{"formula": "ion-pair production in the gas phase (e + LaCl3(PH3) → LaCl2(PH3)⁺ + Cl⁻ + e)", "xc": "CCSD(T)//ωB97X-D3(BJ)", "remark": "not checked against measurements", "E_th (thermochemical, 0 K) [eV]": 7.24}